Simulation summary

## a free-standing (110) film of 2 cation layers cut from tetragonal (P42/nmc) HfO2, indexed on a 3.6 × 3.6 × 5.2 Å cell, with 2 × (O replaced by 2 F) on each face per 26 Å² cell
HSE06 on r2SCAN+rVV10 geometries results
remark: not checked against measurements
ΔE_bulk of the parent phase relative to the m-phase (P21/c): 154.7 meV per cation